suspended 6-cation-layer-thick TiO2 membrane cut parallel to the (101) plane of anatase (I41/amd), 2×1 cell, bare, doped with 1 Mg for Ti and 1 O vacancy per 39 Å² cell, dopants in the middle layers by PBEsol on r2SCAN+rVV10 geometries (remark: not checked against measurements) → solution energy (taking up rock-salt MgO and giving off rutile TiO2) 1.413 eV per Mg, magnitude of the change on doping in the vacuum-level step 0.03 eV